DFT results

With PBE, we obtain for HfO₂ (hafnium(IV) oxide) (space group #137) (-1% equibiaxial strain in (001)) a mean electron effective mass of 0.91 m_e.

Calculations on C₆PbSi₅ (space group #156) with GFN1-xTB (tight binding) yield a mean electron effective mass of 0.75 m_e.

With LDA, we obtain for GeN₈Si₄Zr (space group #6) a mean electron effective mass of 0.78 m_e.

Calculations on AgCu7O4 (space group P2/m) (+1.5% biaxial strain in the (010) plane) with PBEsol (remark: doubtful: the k-points may have missed a band edge, or a crossing of bands) yield a mean electron effective mass of 1.07 m_e.

Calculations on O₆Pb₂TaY (space group #38) (under uniaxial strain of +4.5% in the [010] direction, other dimensions fixed) with PBE yield a mean electron effective mass of 0.48 m_e.

Calculations on SnSiO4 (space group P2) (at 3 GPa) with PBEsol yield a mean electron effective mass of 0.36 m_e.

With rev-vdW-DF2, we obtain for HfO₉Sr₃Zr₂ (space group #123) (under uniaxial strain of +1% in the [001] direction) a mean electron effective mass of 0.49 m_e.

With RPBE+U, we obtain for NbO₁₀TaV₂ (space group #6) (remark: doubtful) a mean electron effective mass of 1.70 m_e.